Calculated properties

Crystal; System; Method; Result
polar orthorhombic Hf0.5Zr0.5O2 (space group 29) with cation-site Ca at 6.25% and compensating O vacancies on 3.12% of the O sublattice; clamped to the polar phase's (111) plane at -2% biaxial strain, in its own lowest orientation, one quasi-random Hf15Zr15Ca2O62 cell; r2SCAN+rVV10; "mean Bader charge on Ca atoms 1.58 e; mean Bader charge on Hf atoms 2.72 e; mean Bader charge on Zr atoms 2.68 e; mean Bader charge on O atoms -1.36 e"
Ca+Mo co-substituted ZrO2 with the tetragonal P42/nmc structure (cation-site fractions: 6.25% Ca, 6.25% Mo); stress-free, one quasi-random Zr28Ca2Mo2O64 cell; r2SCAN+rVV10; "mean Bader charge on Ca atoms 1.60 e; mean Bader charge on Zr atoms 2.69 e; mean Bader charge on Mo atoms 2.82 e; mean Bader charge on O atoms -1.32 e"